Task: estimate the SevenNet-0 (machine-learned potential) result for tetragonal GaDyH4F2 (I4/mmm, no. 139) (remark: without LO-TO splitting).
Answer: top zone-centre optical mode 2196 cm-1

Task: estimate the r2SCAN result for TiNbSb (I4/mmm).
Answer: formation energy from the elements -0.5 eV per atom